Calculated properties

Calculations on Al incorporated on the Si sublattice (next to 4 Hf, 2 Si and 3 Ti) in ordered Hf<sub>0.5</sub>Ti<sub>0.5</sub>Si in P2<sub>1</sub>/m (12.5% Al) with PBE yield a density of states within about 0.4 eV of the Fermi energy of 0.409 states/eV per atom.

With MACE-MPA-0 (machine-learned potential), we obtain for the (11-20) surface of ScInO<sub>3</sub> in R3c (10.8 Å film) a surface energy of 1.32 J m-2.